Formula, System, Theory, Remark, Result
bare Ru(0001) slab, "reaction Ru(acac)2(CO)2 → Ru(acac)2(CO)* + CO* (Ru(acac)2(CO)2 = bis(acetylacetonato)dicarbonylruthenium) at a full inhibitor layer of acetylacetone (enol) (bound by Hacac → C5H7O2* + ½ H2; 2.5 per nm²), less one molecule per cell,, in-plane cell area 1.57 nm², pressure of the gas 10 Pa", transition-state theory on optB88-vdW//r2SCAN+rVV10, not checked against measurements; with estimated vibrations, "Arrhenius Ea of the reaction from the adsorbed state at 250 °C 0.46 eV; base-10 logarithm of the unimolecular rate constant from the adsorbed state in s⁻¹ at 250 °C 8.6; log kb (base 10, backward reaction, s⁻¹) at 250 °C 10.8; log₁₀ of the forward reaction rate per surface site (s⁻¹) at 250 °C, back reaction ignored 4.1"
a-HfO2 with an OH site density of 6.7 sites/nm², "reaction O-H* + Mo(NtBu)2(NMe2)2 → O-Mo(NtBu)2(NMe2)* + HNMe2 (Mo(NtBu)2(NMe2)2 = bis(tert-butylimido)bis(dimethylamido)molybdenum), in-plane cell area 2.39 nm², pressure of the gas 10 Pa", transition-state theory on optB88-vdW//r2SCAN+rVV10, not checked against measurements; one patch of a glass that a learned potential made, −kB d ln k_des/d(1/T) of the gaseous product at 250 °C 0.82 eV; log10 of the desorption rate constant of the gaseous product in s⁻¹ at 250 °C 12.1
clean TiN(100), "reaction [C4H9S]* + AlHMe2 → Me* + [C4H9S]AlHMe (AlHMe2 = hydridodimethylaluminium) at a full inhibitor layer of butanethiol (bound by BuSH → C4H9S* + ½ H2; 5.6 per nm²), less one molecule per cell,, A = 1.78 nm² per cell", r2SCAN+rVV10, "not checked against measurements; from a constrained structure, not a true saddle; other bonds change too; the products lie above the transition state; the reference layer relaxed to a lower form; the top may be a constrained point on the way into the layer", "transition-state level, with the zero of energy at the separated reactants 0.17 eV"
"methylated amorphous SiO2 (a model of SiOCH), with 2.8 Si-CH3 and 1.4 OH per nm²", "reaction [C2H3O2]* + Ru(acac)2(CO)2 → [C2H3O2]Ru(acac)2(CO)* + CO (Ru(acac)2(CO)2 = bis(acetylacetonato)dicarbonylruthenium) at a full inhibitor layer of acetic acid (bound by AcOH + OH* → C2H3O2* + H2O; 0.7 per nm²), 1.45 nm² cell", HSE06-D3(BJ)//r2SCAN+rVV10, not checked against measurements; one patch of a glass that a learned potential made; the slab may have a lower form, "transition-state level, with the zero of energy at the separated reactants 1.74 eV; ΔEr for forming the adsorbed products from the non-interacting reactants 0.58 eV; reaction energy between isolated reactants and isolated products 0.79 eV"
bare Cu(111), "reaction C5H9O2* → C5H9O* + O* at a full inhibitor layer of pivalic acid (bound by tBuCOOH → C5H9O2* + ½ H2; 3.4 per nm²), 1.48 nm² cell", optB88-vdW//r2SCAN+rVV10, r2SCAN+rVV10 missed its lab check on layers' densities and losses; other bonds change too; the products may lie far above their lowest places, "E_rxn, adsorbed final state 1.66 eV"
NH2- and H-passivated Si(100)-(2×1) with one of each on every dimer and the NH2 groups lined up on a single side of the row, "MoO2Cl2 adsorbed on a full inhibitor layer of butanethiol (bound by BuSH + NH2* → C4H9S* + NH3; 3.4 per nm²), A = 1.18 nm² per cell", optB88-vdW//r2SCAN+rVV10, not checked against measurements, molecular adsorption energy (negative if bound) -0.51 eV
bare W(110) slab, "MoF6 adsorbed on a full inhibitor layer of butylphosphonic acid (bound by BuPO3H2 → PC4H10O3* + ½ H2; 5.4 per nm²), A = 1.48 nm² per cell", r2SCAN+rVV10, "the adsorbed precursor is ionized, so this holds only at about one per cell", nearest-neighbor distance from the molecule's F to inhibitor H 2.29 angstrom; precursor Mo height relative to the top of the undisturbed layer (highest heavy atom) 0.6 angstrom; net QTAIM (Bader) charge of the adsorbed species -0.88 e
Si0.5Ge0.5(100)(2×1) at 1 ML H coverage (one H on each dimer atom), "bis(cyclopentadienyl)ruthenium adsorbed, in-plane cell area 1.22 nm², pressure of the gas 10 Pa", transition-state theory on r2SCAN+rVV10, not checked against measurements; one random arrangement of the alloy, "base-10 logarithm of the equilibrium fractional coverage of the intact adsorbate at 250 °C, without reactions -7.5"
OH-terminated hexagonal La2O3(0001) at a coverage of 10.0 OH nm⁻², "tricarbonyl(trimethylenemethane)ruthenium adsorbed on a full inhibitor layer of aniline (bound by aniline + OH* → C6H6N* + H2O; 3.3 per nm²), A = 1.20 nm² per cell", r2SCAN+rVV10, "the slab has a lower form; the surface has many forms, and lower ones may exist", "shortest O–H distance between the molecule and the surface (O in the molecule, H in the surface) 2.18 angstrom; precursor Ru height relative to the top of the undisturbed layer (highest heavy atom) 1.4 angstrom; net QTAIM (Bader) charge of the adsorbed species -0.03 e"
amorphous Si3N4 with 4.3 NH2 and 4.3 NH per nm², "HfCl4 adsorbed on a full inhibitor layer of octylphosphonic acid (bound by OctPO3H2 + NH2* → PC8H18O3* + NH3; 4.3 per nm²), less one molecule per cell,, 1.16 nm² cell", r2SCAN+rVV10, one patch of a glass that a learned potential made; the reference layer relaxed to a lower form; the slab has a lower form, nearest-neighbor distance from the molecule's Hf to inhibitor H 2.74 angstrom; precursor Hf height relative to the top of the undisturbed layer (highest heavy atom) 2.0 angstrom; net QTAIM (Bader) charge of the adsorbed species 0.00 e
"bare TaN(100) (cubic, distorted)", "reaction BuSH → SH* + C4H9* (BuSH = butanethiol), A = 1.54 nm² per cell", r2SCAN+rVV10, its electronic state is in doubt; the ideal slab's distortion is peculiar to this cell, Bader partial charge on the reacting C atom in the transition-state structure -0.17 e; Bader partial charge on the reacting S atom in the transition-state structure -0.34 e